Simulation summary

Compound	Symmetry	Functional	Result
KB5O7(OH)2	P2_1/c	r²SCAN	m_e* 0.59 m₀
Rh2Pt2Cu	C2/m	r²SCAN	principal component of the electric field gradient at the rhodium site 2.48 ×10²¹ V/m²; η of the EFG at Rh 0.87; principal component of the electric field gradient at the copper site 0.68 ×10²¹ V/m²; η of the EFG at Cu 0.03; Cu NQCC (absolute value) 3.64 MHz; position of the highest-frequency peak in the copper NQR spectrum 1.82 MHz
Sr3Ag7Ga2	R-3m	r²SCAN	principal component of the electric field gradient at the gallium site -3.72 ×10²¹ V/m²; η of the EFG at Ga 0.00; Ga NQCC (absolute value) 15.4 MHz; position of the highest-frequency peak in the gallium NQR spectrum 7.69 MHz
C10H12N2OS2	P-1	r2SCAN + spin-orbit coupling	VB spin splitting 0.00 meV; linear-in-k valence-band spin-splitting parameter 0.00 eV Å; magnitude of the conduction-band spin splitting 0.00 meV; spin-splitting coefficient α for conduction electrons 0.00 eV Å
Ti3MnRh2Ga3	P-62m	r²SCAN	mean Ti Bader volume 10.2 Å^3; mean Mn Bader volume 15.8 Å^3; mean Rh Bader volume 18.9 Å^3; mean Ga Bader volume 15.1 Å^3
Sc2Ir2GaAl3	Cm	r²SCAN	400–700 nm absorption cross section per volume of a sphere in water in the small-particle limit 18 μm²/μm³; 700–1350 nm absorption cross section per volume of a sphere in water in the small-particle limit 5.3 μm²/μm³
LaRu2Ga2C	P4/mmm	r²SCAN	enthalpy of formation -0.48 eV atom⁻¹
Ti2Cd	I4/mmm	r²SCAN	D(E_F) 0.56 per eV per atom
Pa9O2N14	P-3	r²SCAN	400–700 nm absorption cross section per volume of a sphere in water in the small-particle limit 3.6 μm²/μm³; 700–1350 nm absorption cross section per volume of a sphere in water in the small-particle limit 0.88 μm²/μm³
Mg2Pd5Si3	Cmc2_1	r²SCAN	Drude plasma frequency 3.85 eV; RMS Fermi velocity 5.40 ×10⁵ m/s; resistivity–mean free path product (ρλ) 19.5 ×10⁻¹⁶ Ω m²; plasma frequency along the direction where it is lowest 2.76 eV; maximum plasma frequency 4.90 eV; electrical resistivity times electron mean free path (ρ·λ) for transport along the best axis 12.9 ×10⁻¹⁶ Ω m²
LiGeTe2	P-1	r2SCAN+rVV10 shifted to the HSE06 gap	n (λ = 589 nm, E at 23° to b) 3.08; RI at 589 nm (close to the ab-plane normal) 3.46; principal refractive index at 589 nm (8° from a) 3.74
C12H8N4Nd2O14	C2/c	r2SCAN+rVV10	m_e* 14.00 m₀
Cr(Se2O5)(HSeO3)	P2_1/c	r2SCAN+U	effective electron mass at 2° to the a* axis 2.0 m₀; electron m* at 2° relative to the c axis 10 m₀
Ca2FeNi3P4	P-4m2	r²SCAN	Drude plasma frequency 2.53 eV; RMS Fermi velocity 2.77 ×10⁵ m/s; resistivity–mean free path product (ρλ) 25.8 ×10⁻¹⁶ Ω m²; plasma frequency along the direction where it is lowest 0.92 eV; maximum plasma frequency 3.03 eV; electrical resistivity times electron mean free path (ρ·λ) for transport along the best axis 18.7 ×10⁻¹⁶ Ω m²
SrMg5Zn2	Immm	r²SCAN	resistivity × MFP, worst axis 14.4 ×10⁻¹⁶ Ω m²
Pd2PtP	Pnma	r²SCAN	mean Pd Bader volume 15.0 Å^3; mean Pt Bader volume 18.1 Å^3; mean P Bader volume 11.3 Å^3